Simulation summary

| compound | space group | theory | remark | result |
|---|---|---|---|---|
| V4Mo2O13 | P1, No. 1 | r²SCAN+U | not an altermagnet | current spin polarization along the optimal direction 0.00 %; max. AM spin splitting 0.00 eV; mean altermagnetic spin-splitting energy ⟨ΔE⟩ 0.000 eV |
| ZrRuO4 | P21212 | r²SCAN | not an altermagnet | current spin polarization along the optimal direction 0.00 %; max. AM spin splitting 0.00 eV; mean altermagnetic spin-splitting energy ⟨ΔE⟩ 0.000 eV |
| Ni5GeO4(BO3)2 | C2/c, No. 15 | r²SCAN+U | - | current spin polarization along the optimal direction 0.00 %; max. AM spin splitting 0.00 eV; mean altermagnetic spin-splitting energy ⟨ΔE⟩ 0.000 eV; energy by which the lowest altermagnetic ordering is favored over its best non-AM competitor -2.3 meV per magnetic atom |
| SrMn2GaAsO3 | I4mm, No. 107 | r²SCAN | not an altermagnet | current spin polarization along the optimal direction 0.00 %; max. AM spin splitting 0.00 eV; mean altermagnetic spin-splitting energy ⟨ΔE⟩ 0.000 eV |
| Pr2CoNiC2 | I41/amd | r²SCAN | not an altermagnet | current spin polarization along the optimal direction 0.00 %; max. AM spin splitting 0.00 eV; mean altermagnetic spin-splitting energy ⟨ΔE⟩ 0.000 eV |
| SrCoGe | I41md, No. 109 | r²SCAN | not an altermagnet | current spin polarization along the optimal direction 0.00 %; max. AM spin splitting 0.00 eV; mean altermagnetic spin-splitting energy ⟨ΔE⟩ 0.000 eV |
| Co3Ga4 | P4/mmm, No. 123 | r²SCAN | not an altermagnet | current spin polarization along the optimal direction 0.00 %; max. AM spin splitting 0.00 eV; mean altermagnetic spin-splitting energy ⟨ΔE⟩ 0.000 eV |
| ZrTcO4 | I-4m2, No. 119 | r²SCAN | not an altermagnet | current spin polarization along the optimal direction 0.00 %; max. AM spin splitting 0.00 eV; mean altermagnetic spin-splitting energy ⟨ΔE⟩ 0.000 eV |